## Nb<sub>3</sub>ScC<sub>4</sub> (No. 123)
r²SCAN+rVV10 results
net magnetization: 0.00 Bohr magnetons per atom

## SrBa<sub>3</sub>N<sub>2</sub>F<sub>2</sub> (No. 8)
r2SCAN meta-GGA results
net magnetization: 0.00 Bohr magnetons per atom

## ThZnTeO<sub>6</sub> (No. 163)
HSE06 hybrid DFT results
atomic volume: 13.1 Å³ per atom

## LiNH<sub>3</sub>I (No. 36)
rev-vdW-DF2 results
volumetric mass density: 2.60 g/cm³
energy relative to competing phases: -57 meV per atom

## RhGaO<sub>3</sub> (No. 160)
r2SCAN meta-GGA results
atomic volume: 10.4 Å³ per atom

## CuKP (No. 187)
phonons alone in PBEsol, at 300 K results
electronic mean free path ℓ at room temperature: 4.6 nm

## NbC (No. 194)
r2SCAN meta-GGA results
E<sub>f</sub>: -0.62 eV atom⁻¹
expt.: NbC (Fm-3m): formation enthalpy = -138 kJ/mol (298 K)

## Al<sub>5</sub>NaGe (No. 139)
r²SCAN+rVV10 results
calculated band gap E<sub>g</sub>: 0.00 eV

## AgCO<sub>2</sub> (No. 14)
r²SCAN+rVV10 results
net magnetization: 0.00 Bohr magnetons per atom

## CrVO4-type InPO4 (Cmcm)
r2SCAN meta-GGA results
ε<sub>∞</sub>: 3.04
lowest zone-center optical phonon frequency: 91 cm⁻¹
ω<sub>max</sub>(Γ) with LO–TO splitting: 1202 cm⁻¹

## NbS<sub>2</sub>ICl (No. 2), gap: HSE06, wavelength: 1550, thickness: 500
r²SCAN with independent particles and HSE06's gap, at 1550 nm results
refractive index at 1550 nm (for photon energies below the direct gap): 2.54
Δn at 1550 nm (for hν < direct E<sub>g</sub>): 0.252

## SnICl (Pmn21)
r2SCAN meta-GGA results
ε<sub>∞</sub>: 6.14